{"formula": "a-SiCN:H with 21 at.% H (modeled as Si₄₆N₃₂C₂₆H₂₈)", "case": "reaction Si-C + HF → Si-F + H-C of one molecule with one Si-C bond, at one 1.91 Å bond picked for a low product, with the attacked Si bonded to 2 N and 2 C, and the leaving C to 1 H and 3 Si at angles of 84°, 114° and 122° to the bond, in the product", "xc": "r2SCAN+rVV10", "remark": "the glass is a bond-switching model", "distance from the attacked Si to the leaving C [Å]": 3.23, "distance from the attacked Si to the molecule's F [Å]": 1.63, "distance from the molecule's F to the transferred H [Å]": 2.06, "distance from the leaving C to the transferred H [Å]": 1.08}